With r2SCAN meta-GGA, we obtain for As on Si's site at the Lomer edge dislocation in Si [Fd-3m] (Burgers vector 1/2⟨110⟩, line along ⟨110⟩, glide plane (001), core structure: 5/7 ring, one defect per 15.4 Å of line) (remark: this method missed its lab check; the crystal between the cell's cores is strongly sheared) a defect–dislocation binding energy at E_F = E_V + 0.21 eV, positive for attraction of 0.32 eV and a defect–dislocation binding energy at E_F = E_V + 0.54 eV, positive for attraction of 0.32 eV.
With r2SCAN meta-GGA, we obtain for substitutional Pt on the Ge site at a perfect screw dislocation in Ge [Fd-3m] (Burgers vector 1/2⟨110⟩, line along ⟨110⟩, core structure: glide set, reconstructed with a double period, one defect per 16.1 Å of line) (remark: this method missed its lab check in Si; the clean dislocation would itself be charged) a defect–dislocation interaction energy at defect charge q = 0, with attraction counted as positive of 1.24 eV.
Calculations on Re on Ru's site at the prismatic ⟨a⟩ edge dislocation in Ru [P63/mmc] (Burgers vector 1/3⟨11-20⟩, line along [0001], glide plane (1-100), one defect per 8.5 Å of line) with GGA-PBEsol (remark: the same calculation in r2SCAN missed its lab check in other metals) yield a defect–dislocation binding energy, positive for attraction of 0.19 eV.
Calculations on Al on Ga's site at the threading screw (c-type) dislocation in GaN [P63mc] (Burgers vector [0001], line along [0001], lowest core structure found, one defect per 10.4 Å of line) with r2SCAN meta-GGA (remark: this method missed its lab check in Si) yield a defect–dislocation binding energy at E_F = E_V + 1.02 eV, positive for attraction of 0.08 eV and a defect–dislocation binding energy at E_F = E_V + 2.25 eV, positive for attraction of 0.08 eV.
Calculations on substitutional Ti (Ir site) at the 1/2⟨110⟩ dislocation of 60° character in Ir [Fm-3m] (b = 1/2⟨110⟩, line direction ⟨110⟩, slip plane (111), defect spacing of 8.1 Å along the line) with r2SCAN on PBEsol geometries (remark: this method missed its lab check in other metals) yield a defect–dislocation binding energy, positive for attraction of 0.41 eV.
Calculations on Sc_W at the 1/2⟨111⟩ edge dislocation in W [Im-3m] (b = 1/2⟨111⟩, line direction ⟨112⟩, slip plane (110), defect spacing of 7.7 Å along the line) with r2SCAN on PBEsol geometries (remark: this method missed its lab check) yield a defect–dislocation binding energy, positive for attraction of 1.24 eV.
Calculations on Ga-site Fe at the 30° As-core Shockley partial in GaAs [F-43m] (Burgers vector 1/6⟨112⟩, line along ⟨110⟩, glide plane (111), core structure: glide set, with its core atoms paired along the line, one defect per 16.0 Å of line) with HSE06 on r2SCAN geometries (remark: the same calculation in r2SCAN missed its lab check in Si) yield a defect–dislocation interaction energy at defect charge q = 0, with attraction counted as positive of 0.34 eV.
With HSE06 on r2SCAN geometries, we obtain for C-site N at the C-core 30° partial (Shockley type, basal plane) in SiC [P63mc] (4H polytype, Burgers vector 1/3⟨1-100⟩, line along ⟨11-20⟩, glide plane (0001), core structure: glide set, with its core atoms paired along the line, one defect per 12.3 Å of line) (remark: the same calculation in r2SCAN missed its lab check in Si) a binding energy to the dislocation (positive = attractive) for a mid-gap Fermi level, charge state 0 at the core and +1 in the bulk of 1.34 eV and a defect–dislocation interaction energy at defect charge q = +1, with attraction counted as positive of 0.43 eV.
With RPBE on PBEsol geometries, we obtain for Zr_Mo at the 71° mixed 1/2⟨111⟩ dislocation in Mo [Im-3m] (b = 1/2⟨111⟩, line direction ⟨111⟩, slip plane (110), defect spacing of 8.1 Å along the line) (remark: the same calculation in r2SCAN missed its lab check in other metals) a defect–dislocation binding energy, positive for attraction of 0.75 eV.